DFT results

Formula & Space group & Method & Bulk modulus B$_{0}$ [GPa] \\
\hline
trigonal PtS$_{2}$ & P$\bar{3}$m1, #164 & PBE+D3(BJ) & 61 \\
trigonal CoSnN$_{2}$ & P3m1, #156 & PET-OMat-S (machine-learned potential) & 113 \\